At the r²SCAN+rVV10 level, monoclinic sodium antimony disulfide (C2/c) shows a hole effective mass in the heaviest direction of 0.84 mₑ, a separation ΔE between the top valence band and the next lower band at the hole band edge of 0.90 eV, a minimum CB to CB+1 separation ΔE$_{min}$ around the CBM of 0.00 eV, a smallest separation ΔE$_{min}$ to the next band for near-edge hole states of 0.82 eV and a max(⟨m$_{e}$*⟩, ⟨m$_{h}$*⟩) of 0.38 mₑ. At the r²SCAN+rVV10 level, HgZnSe2 (I-42d) shows a mass per unit volume of 6.92 g cm⁻³, an energy above the lowest-energy combination of other phases of 17 meV/atom and an E$_{coh}$ of 2.48 eV atom⁻¹. At the r²SCAN+rVV10 level, BeRaCl$_{4}$ (I4$_{1}$/a) shows a magnetic moment of 0.00 μ_B/atom. At the DFT-r2SCAN level, Zr$_{2}$LiS$_{4}$ (P2/m) shows a mass per unit volume of 3.70 g cm⁻³, an energy above the lowest-energy combination of other phases of 7 meV/atom, an E$_{coh}$ of 5.33 eV atom⁻¹ and an electronic density of states at the Fermi level N(E$_{F}$) of 0.35 per eV per atom.